BPSG dielectric containing three boron and two phosphorus atoms per 14 silicon atoms (represented by Si28B6P4O75), one HCl molecule, bottleneck ring of one model cell (8 Si, 2 B, 1 P, 11 O), center-to-nearest-atom distance 1.31 Å in the undisturbed glass, minimum contact distance 2.19 Å (H···O) by r²SCAN+rVV10 (remark: the glass is a bond-switching model; for the intact gas, which may also react with the glass) → length of the activated jump 3.5 Å, largest net host-atom displacement for the hop across the barrier 1.1 Å, migration energy E_m for that individual jump from its shallower side, computed with coarser settings 0.20 eV, diffusion barrier of that individual hop from its more stable site, with coarser settings 0.72 eV
a-SiBCN containing 8 at.% H (Si28B24N54C8H10 cell), one H2 molecule, bottleneck in one amorphous cell, ringed by 5 Si, 2 B and 7 N atoms, centred 1.68 Å from the closest atom of the unperturbed matrix, shortest contact d(H–H) = 1.81 Å by r²SCAN+rVV10 (remark: the glass is a bond-switching model; for the intact gas, which may also react with the glass) → length of the activated jump 6.4 Å, largest net host-atom displacement for the hop across the barrier 0.0 Å, migration energy E_m for that individual jump from its shallower side, computed with coarser settings 0.52 eV, diffusion barrier of that individual hop from its more stable site, with coarser settings 0.53 eV
amorphous SiO2 of low density, one Ne atom, at one cell's bottleneck, in a ring of 8 Si and 8 O atoms, centred 2.29 Å from the nearest atom of the undisturbed glass, closest contact Ne to O 2.51 Å by r²SCAN+rVV10 (remark: the glass is a bond-switching model) → length of the activated jump 4.1 Å, largest net host-atom displacement for the hop across the barrier 0.1 Å, migration energy E_m for that individual jump from its shallower side, computed with coarser settings 0.23 eV, diffusion barrier of that individual hop from its more stable site, with coarser settings 0.25 eV
sp²-bonded amorphous BN, one Kr atom, one cell's bottleneck, 7 B/7 N ring, center 1.55 Å from nearest undisplaced glass atom, min. contact Kr–B 2.43 Å by r²SCAN+rVV10 (remark: the glass is a bond-switching model; bonds of the glass change) → length of the activated jump 5.0 Å, largest net host-atom displacement for the hop across the barrier 0.8 Å, migration energy E_m for that individual jump from its shallower side, computed with coarser settings 0.84 eV, diffusion barrier of that individual hop from its more stable site, with coarser settings 4.66 eV
a-SiOCN containing 11 at.% H (Si40O40N18C10H14 cell), one Ne atom, migration bottleneck in a single cell, within a ring of 9 Si, 1 C, 3 N and 5 O, nearest atom of the unperturbed glass 2.07 Å from the center, Ne–H the shortest contact at 2.28 Å by r²SCAN+rVV10 (remark: the glass is a bond-switching model) → length of the activated jump 8.4 Å, largest net host-atom displacement for the hop across the barrier 0.1 Å, migration energy E_m for that individual jump from its shallower side, computed with coarser settings 0.48 eV, diffusion barrier of that individual hop from its more stable site, with coarser settings 0.48 eV
amorphous SiCN:H with a hydrogen content of 39 at.% (simulation cell Si36N22C28H54), one triplet O2 molecule, one cell's bottleneck, ring composition 13 Si, 10 C, 3 N, center 1.84 Å from the nearest unperturbed host atom, shortest guest–host distance 2.18 Å (O–H) by r²SCAN+rVV10 (remark: the glass is a bond-switching model; the search can miss sites where the gas takes an electron or reacts) → length of the activated jump 5.7 Å, largest net host-atom displacement for the hop across the barrier 0.1 Å, migration energy E_m for that individual jump from its shallower side, computed with coarser settings 0.46 eV, diffusion barrier of that individual hop from its more stable site, with coarser settings 0.52 eV
amorphous SiC:H dielectric whose H atomic fraction is 42% (represented by Si40C44H60), one Xe atom, bottleneck site of one supercell, within a ring formed by 14 Si and 11 C atoms, centred 1.14 Å from the closest atom of the undistorted network, shortest contact Xe···H = 2.35 Å by r²SCAN+rVV10 (remark: the glass is a bond-switching model) → length of the activated jump 6.3 Å, largest net host-atom displacement for the hop across the barrier 1.5 Å, migration energy E_m for that individual jump from its shallower side, computed with coarser settings 3.07 eV, diffusion barrier of that individual hop from its more stable site, with coarser settings 3.29 eV
PSG with a 1:8 P:Si atomic ratio (modeled as Si32P4O74), one H2 molecule, single-cell bottleneck in a ring containing 6 silicon and 6 oxygen atoms, center-to-nearest-atom distance 2.15 Å in the pristine glass, closest approach 2.25 Å between H and O by r²SCAN+rVV10 (remark: the glass is a bond-switching model) → length of the activated jump 4.4 Å, largest net host-atom displacement for the hop across the barrier 1.0 Å, migration energy E_m for that individual jump from its shallower side, computed with coarser settings 0.28 eV, diffusion barrier of that individual hop from its more stable site, with coarser settings 0.39 eV
amorphous SiCN:H with a hydrogen content of 21 at.% (simulation cell Si46N32C26H28), one H2 molecule, bottleneck in one amorphous cell, ringed by 11 Si, 5 C and 6 N atoms, centred 1.87 Å from the closest atom of the unperturbed matrix, shortest contact d(H–H) = 1.88 Å by r²SCAN+rVV10 (remark: the glass is a bond-switching model; for the intact gas, which may also react with the glass) → length of the activated jump 5.0 Å, largest net host-atom displacement for the hop across the barrier 0.0 Å, migration energy E_m for that individual jump from its shallower side, computed with coarser settings 0.31 eV, diffusion barrier of that individual hop from its more stable site, with coarser settings 0.32 eV
vitreous Si4O5N2, one CO molecule, passing through a ring of 6 Si, 3 N and 3 O at one cell's bottleneck, centered 2.05 Å from the nearest atom of the glass before gas insertion, closest approach O to O 2.47 Å by r²SCAN+rVV10 (remark: a learned potential made the glass; for the intact gas, which may also react with the glass) → length of the activated jump 4.1 Å, largest net host-atom displacement for the hop across the barrier 0.6 Å, migration energy E_m for that individual jump from its shallower side, computed with coarser settings 0.11 eV, diffusion barrier of that individual hop from its more stable site, with coarser settings 1.18 eV
hydrogenated amorphous silicon (a-Si:H) containing 10% hydrogen (H12Si108 supercell), one Ne atom, bottleneck in one glass model, ring made of 9 silicon atoms, centred 2.25 Å from the nearest unperturbed host atom, closest guest–host contact Ne–Si at 2.47 Å by r²SCAN+rVV10 (remark: a learned potential made the glass) → length of the activated jump 4.4 Å, largest net host-atom displacement for the hop across the barrier 0.5 Å, migration energy E_m for that individual jump from its shallower side, computed with coarser settings 0.17 eV, diffusion barrier of that individual hop from its more stable site, with coarser settings 2.69 eV
amorphous TiO2, one H2 molecule, at one cell's bottleneck, in a ring of 5 Ti and 5 O atoms, centred 1.64 Å from the nearest atom of the undisturbed glass, closest contact H to O 1.85 Å by r²SCAN+rVV10 (remark: a learned potential made the glass; for the intact gas, which may also react with the glass; a lower path may be missing) → length of the activated jump 2.4 Å, largest net host-atom displacement for the hop across the barrier 0.6 Å, migration energy E_m for that individual jump from its shallower side, computed with coarser settings 0.06 eV, diffusion barrier of that individual hop from its more stable site, with coarser settings 0.87 eV